DFT results

rev-vdW-DF2 predicts that the reaction TiBr4* → TiBr3* + Br* on Si-terminated C54-TiSi2(111) precovered with 8.8 Br per nm² (1.36 nm² surface supercell) (remark: this method missed its lab check on clean surfaces' barriers; the surface itself rearranges; it may split as it lands; the layer has a lower arrangement that the search missed; the barrier may be too high, as the path starts above the reactants' lowest state; the layer rearranges into a higher form than its reference, and a lower one may exist; the search may have missed a lower arrangement of the layer; may include a further rebuilding of the surface; the layer is metastable; DFT didn't follow the whole path) has an activation barrier from the adsorbed reactant of 2.68 eV.
CCSD(T)//ωB97X-D3(BJ) gives the gas-phase dissociative electron attachment e⁻ + c-C3H6 → C3H5⁻ (SMILES [CH]1CC1) + H (parent molecule: cyclopropane) (remark: not checked against measurements) a thermochemical threshold energy at 0 K of 4.24 eV.
PBE0-D3(BJ)/SMD//B3LYP-D4 gives Ge–Ge oxidation in GeH(GeH3)(OH)–GeH3 (Ge cluster model) by HO2⁻(aq) (extra explicit H2O: 3, etchant: 1 mol/L, mechanism: one-step oxidation) (remark: this method missed its lab check; ωB97M-V's barriers for Ge and SiGe are far above those from measured etch rates) a Gibbs energy barrier at 25 °C (largest rise from the reactants or any minimum reached first) of 72.9 kJ/mol and a log10 of the Eyring rate per bond in s⁻¹ (25 °C, 1 mol/L of etchant) of 0.0.
PBE0-D4//rev-vdW-DF2 predicts that solid Zr(C5H5)2(Me)Cl (molecular crystal, space group P21/c, 4 formula units per primitive cell, an ordered model of a disordered crystal) (remark: the same calculation in rev-vdW-DF2 missed its lab check on differences between like compounds) has a static sublimation energy (no vibrations) of 89.0 kJ/mol, a sublimation enthalpy at 298 K (estimated as the static energy minus 2RT) of 84.1 kJ/mol and a D4 dispersion part of the static sublimation energy of 85.7 kJ/mol.
CCSD(T)//ωB97X-D3(BJ) predicts that the gas-phase dissociation BMe(OiPr) → BMe + OiPr (remark: not checked against measurements) has a bond dissociation energy at 0 K of 4.69 eV.
RPBE//PBE0-D3(BJ) gives the gas-phase reaction Zn(N(CH3)2)(C2H5) → ZnH(C2H5) + CH3NCH2 (remark: the same calculation in ωB97M-V missed its lab check on main-group barriers) an activation enthalpy at 298 K (one step) of 161.1 kJ/mol.
ωB97M-V//ωB97X-D3(BJ) predicts that the gas-phase dissociation BMe2(iPr)⁺ → BMe2⁺ + iPr (remark: not checked against measurements) has a dissociation energy at 0 K of 1.09 eV.
ωB97M-V//PBE0-D3(BJ) gives the gas-phase reaction MgCp2(NMe3) → MgCp2 + NMe3 (remark: not checked against measurements) a bond dissociation enthalpy at 298 K of 22.6 kJ/mol, a Gibbs energy of reaction at 298 K and 1 bar of -23 kJ/mol, a Gibbs energy of reaction at 500 K and 1 bar of -55 kJ/mol and a Gibbs energy of reaction at 700 K and 1 bar of -86 kJ/mol.